Computed values

r2SCAN+rVV10 gives Ag3BiSe3 (#148) a formation energy of -0.19 eV/atom. r²SCAN predicts that Sr2Pd6GeBi (#12) has a formation energy of -0.57 eV/atom. r²SCAN gives Sc2TiRu2 (#65) a formation energy of -0.55 eV/atom. r2SCAN+rVV10 gives Cs3Re2NCl10 (#139) a formation energy of -1.52 eV/atom. r2SCAN+rVV10 predicts that BaSbAs (#38) has a formation energy of -0.95 eV/atom. r²SCAN gives RhPtGaAl (#99) a formation energy of -0.83 eV/atom. r2SCAN+U gives Ba2MnPtO6 (#164) a formation energy of -2.17 eV/atom. r²SCAN predicts that La4Co2Ag5 (#10) has a formation energy of -0.13 eV/atom. r²SCAN predicts that Pd8BiAs2 (#2) has a formation energy of -0.34 eV/atom. r²SCAN predicts that Sc3Au2In (#123) has a formation energy of -0.75 eV/atom. r²SCAN gives La12Ni5Sn (#71) a formation energy of -0.31 eV/atom. r²SCAN predicts that Ba2Pd4In3Ga (P-4m2) has a formation energy of -0.66 eV/atom.